[LAK] As15Te (Cm), far pair (remark: doubtful: it includes the strain energy of another functional's geometry): binding energy Eb of the defect pair (negative for attraction) = -0.320 eV
[MACE-MPA-0+D3(BJ) (machine-learned potential)] ordered AlP0.5Sb0.5 (P3m1): volume = 24.1 Å^3/atom